{"formula": "LaP3O9", "sg": "C2221", "xc": "G0W0 from r2SCAN", "calculated G₀W₀ quasiparticle band gap [eV]": 9.13}
{"formula": "wurtzite GaN", "sg": "P63mc", "xc": "G0W0 from r2SCAN", "calculated G₀W₀ quasiparticle band gap [eV]": 3.50, "measured": "band gap = 3.44 eV (direct)"}
{"formula": "monoclinic La2OSe2", "sg": "P21/c", "xc": "G0W0 from r2SCAN", "calculated G₀W₀ quasiparticle band gap [eV]": 3.60}
{"formula": "triclinic BiZrO4", "sg": "P-1", "xc": "G0W0 from r2SCAN", "calculated G₀W₀ quasiparticle band gap [eV]": 2.49}
{"formula": "monoclinic Sb(BF4)F4", "sg": "P21/c", "xc": "G0W0 from r2SCAN", "calculated G₀W₀ quasiparticle band gap [eV]": 10.03}
{"formula": "orthorhombic LuInO3", "sg": "Ibca", "xc": "G0W0 from r2SCAN", "calculated G₀W₀ quasiparticle band gap [eV]": 4.08}
{"formula": "trigonal PbAs2O6", "sg": "P-31m", "xc": "G0W0 from r2SCAN", "calculated G₀W₀ quasiparticle band gap [eV]": 4.67}
{"formula": "rhombohedral InSiSe3", "sg": "R-3", "xc": "G0W0 from r2SCAN", "calculated G₀W₀ quasiparticle band gap [eV]": 1.89}